{"formula": "tetragonal K2VPN4", "sg": "I-4, No. 82", "xc": "HSE06", "computed E_gap [eV]": 2.50}
{"formula": "monoclinic CaGeVO5", "sg": "C2/c, No. 15", "xc": "HSE06", "largest absolute integrated magnetization in any V atomic sphere [μB]": 0.79}
{"formula": "K2S2O5", "sg": "P21/m", "xc": "r2SCAN", "formation energy from the elements [eV/atom]": -1.69, "lab value": "formation enthalpy = -362.6 kcal/mol, or -1.747 eV/atom (298 K)"}
{"formula": "orthorhombic NbFeNiRu", "sg": "Pmmm, No. 47", "xc": "r2SCAN", "number of electrons in occupied 4d states per Ru atom": 7.4, "E_F-referenced center of mass of the occupied Ru 4d partial DOS [eV]": -2.80}
{"formula": "tetragonal Fe3Co4Zn", "sg": "P4/mmm, No. 123", "xc": "r2SCAN", "number of electrons in occupied 3d states per Fe atom": 6.7, "E_F-referenced center of mass of the occupied Fe 3d partial DOS [eV]": -3.02, "number of electrons in occupied 3d states per Co atom": 7.9, "E_F-referenced center of mass of the occupied Co 3d partial DOS [eV]": -2.28, "number of electrons in occupied 3d states per Zn atom": 9.9, "E_F-referenced center of mass of the occupied Zn 3d partial DOS [eV]": -7.25}
{"formula": "CaAuZnSi2", "sg": "I-4m2", "xc": "r2SCAN", "reflectance (λ = 450 nm) [%]": 48, "reflectance (λ = 550 nm) [%]": 43, "reflectance (λ = 633 nm) [%]": 43, "reflectance (λ = 650 nm) [%]": 43}
{"formula": "tetragonal LiMnInCl6", "sg": "P4_2nm, No. 102", "xc": "HSE06", "largest absolute integrated magnetization in any Mn atomic sphere [μB]": 4.50}
{"formula": "monoclinic Ag2B2SeS3", "sg": "C2, No. 5", "xc": "HSE06", "computed E_gap [eV]": 2.74}